Calculated properties

r2SCAN+rVV10 predicts that a gain peak (mostly the bend of OH bonded to Al and Si) in the infrared difference spectrum (after less before, reacting groups only, field normal to the surface, 20 cm-1 line width) of the step O-SiMe3* + AlMe3 → O-AlMe2* + SiMe4 (earlier: SiMe3(NMe2) binds at O-H and loses NMe2 as HNMe2) on α-cristobalite SiO2(101) with 4.9 single silanols per nm² (1.6 nm² cell) (remark: not checked against measurements; the product may have lower forms) has an infrared intensity gained (per cell, as that of one line of the same height) of 120 km/mol.